Computed values

tetragonal Li17Mg18Ni4 [I4/mmm] | PBEsol | theoretical density 1.82 g/cm³ | signed distance to the hull of all other phases (positive above) 49 meV/atom | N(E_F) 0.41 per eV per atom
Sc7HfV7O28(CO4) [Fmm2], (110) surface | r2SCAN | E_surf 0.9 J/m²
FeGe16Si6O44(PO4) [C2], (100) surface | r2SCAN | ionisation energy 6.5 eV
In15IrV15AsO64 [P1] | HSE06 | computed energy gap including spin-orbit interaction 1.68 eV
monoclinic Gd2MgHfO6 [P2_1/c] | HSE06 | computed smallest direct band-gap energy E_g,dir 6.51 eV
hexagonal Li3Sb(OH)6Cl2 [P6_3mc] | r²SCAN+rVV10 | shear modulus 21 GPa | elastic modulus 53 GPa
tetragonal TlAgCd2Se4 [I-42m] | r2SCAN | volume per atom 29 Å3/atom
cubic PbMg2O4 [Fd-3m], start: r²SCAN | G0W0 from r²SCAN | smallest direct quasiparticle gap from G0W0 on top of r2SCAN 2.65 eV | ΔE_g (direct minus fundamental, G0W0 from r²SCAN) 0.00 eV
tetragonal Ba2La5As4S3 [I4/mmm] | r2SCAN | net magnetic moment μ 0.0 Bohr magnetons per atom
Sr5V3O12I [P63/m], (11-22) surface | r2SCAN (remark: perhaps lowered by a distortion) | E_surf 0.6 J/m²
triclinic Zn11SnTe8Se4 [P1] | r²SCAN+rVV10 | elastic modulus 52 GPa
Sc2TeS2 [Fddd] | r2SCAN | shear modulus 33 GPa | elastic modulus 83 GPa
tetragonal H2SiCO(100) slab [P4/m] | r²SCAN+rVV10 | ionisation energy 5.3 eV
tetragonal AgPS3 [P4_2/mnm], Si_P center | the study of a defect (r²SCAN+rVV10, against HSE06's band edges) | ΔE_f of the defect at midgap under optimal growth conditions for its formation 0.21 eV
orthorhombic Ba4Cu3O6(O2) [Cmcm], (010)-oriented surface | r2SCAN | E_surf 0.4 J/m²
tetragonal Zn2PdO4(113) slab [P4_122] | r2SCAN (remark: may be polar) | E_surf 1.6 J/m²